{"formula": "the gas-phase reaction WO2Br → WOBr + O", "xc": "a collision-limit estimate on CCSD(T)//PBE0-D3(BJ) with Lindemann falloff", "remark": "not checked against measurements", "log10(k_max / s⁻¹) at 300 °C in 100 Pa N₂, with k_max an upper bound on the rate constant": -47.6}